AgIn (space group P-6m2) / PBEsol / lattice constant a: 3.190 Å / lattice constant c: 4.522 Å / density: 9.279 g/cm³ / mean distance to the nearest neighbour: 2.916 Å / shortest distance from Ag to its first shell of neighbours: 2.916 Å / longest distance from Ag to its first shell of neighbours: 3.190 Å
Pb2OTe (space group P-4m2) / rev-vdW-DF2 / formation energy: -0.2 eV/atom